PBEsol on r2SCAN geometries run on SiC [P63mc, hexagonal], double Shockley stacking fault (6,2) on (0001), 4H, Zhdanov sequence along the outward normal of the Si face finished: −eΔφ across the fault, going toward the cation face (φ = electrostatic potential) = -0.250 eV